Formula  Symmetry  System  Functional  Remark  Result
zircon-type ZrSiO4  -  complex of nitrogen at the oxygen position and nitrogen at the oxygen position, charge -1, spin 1/2, about C1 symmetry, nucleus: O with 1 Si at 1.62 Å and 2 Zr at 2.21 to 2.24 Å, 2.87 Å from the atom with the most spin  r2SCAN on HSE06 geometries  this charge is never the stable one  net spin on the atom (in its Voronoi cell) 0.016 electrons
SiH2Cl2 adsorbed on a PtSi(011) slab (axes b < a < c), Si-terminated and precovered with 5.1 F per nm²  -  surface cell area 1.58 nm²  rev-vdW-DF2  -  longest Cl-Si bond length within the adsorbate 2.07 Å; longest Si-H bond length within the adsorbate 1.49 Å
hydroxylated monoclinic ZrO2(-111) surface (4.5 bridging OH/nm²)  -  surface Zr atom (bonded to 6 O, and to Br of the adsorbate; 1.6 Å below the adsorbate-free surface's top heavy atom) beside intact adsorbed HBr, adsorbed at a surface density of 0.75 × 10¹⁴ per cm²  PBEsol ΔSCF on r2SCAN+rVV10 geometries  its lab check passed, but had no case like this; at best metastable, as a reacted form is lower; less sure for a transition metal in a compound  core-level Zr 3d5/2 binding-energy shift (relative to the substrate's own line) -0.20 eV
the aqueous cleavage of the Ga-As bond of Ga(OH)2(H2O)-AsH2 (a cluster model of GaAs) by HF  -  2 further explicit waters, etchant at 1 mol/L, a path on which the metal first binds the new group  PBE0-D3(BJ)/SMD//B3LYP-D4  this method missed its lab check; the metal has fewer neighbors than in many solids, so may react far more easily than its film; the metal may hold too few waters; ωB97M-V's barriers on metals are below measured ones  Gibbs energy barrier at 25 °C (largest rise from the reactants or any minimum reached first) 67.8 kJ/mol; log10 of the Eyring rate per bond in s⁻¹ (25 °C, 1 mol/L of etchant) 0.9
YAG (Y3Al5O12)  Ia-3d, cubic  interstitial argon atom  r²SCAN  the guest may have taken a host atom's site; this charge state isn't settled  distance from the Ar atom to its nearest neighbour, Al (charge +3) 2.52 Å
single W adatom on Cu(100) with 0.25 ML Pd substituted into the top layer  -  -  transition-state theory on r2SCAN+rVV10  not checked against measurements; functionals disagree on its spin; the added element's arrangement is assumed  rate per path of hopping in the easiest direction (25 °C) 1.4 s⁻¹; rate per path of hopping in the easiest direction (100 °C) 420 s⁻¹; rate per path of hopping in the easiest direction (250 °C) 280000 s⁻¹; rate per path of hopping in the easiest direction (400 °C) 1e+07 s⁻¹
SiO2/GaN(1-100)  -  Ga atom (bonded to 3 N at 1.86 to 1.88 Å; 0.0 Å from the defect's centre; 1.0 Å into the GaN from the interface) at a Ga dangling bond (backed by three N) (charge +1; 1.0 Å into the GaN from the interface) in a stack  PBEsol ΔSCF on HSE06 geometries  atoms' shifts narrowly missed their lab check; one small model of the interface  core-level Ga 2p binding-energy shift (relative to the mean line inside the GaN without the defect) 1.50 eV; initial-state part of the Ga 2p shift (relative to the mean line inside the GaN without the defect) 1.53 eV; final-state (screening) part of the Ga 2p shift (relative to the mean line inside the GaN without the defect) -0.03 eV
the gas-phase ligand exchange Ni(CH2CHCH2)Cp + SiH(CH3)3 → NiHCp + Si(CH2CHCH2)(CH3)3  -  -  r2SCAN-D4//ωB97X-D3(BJ)  not checked against measurements; the saddle lies below the separated products; part of the path wasn't followed, so the barrier may be higher  activation enthalpy at 298 K (from separated reactants, singlet path) 114.4 kJ/mol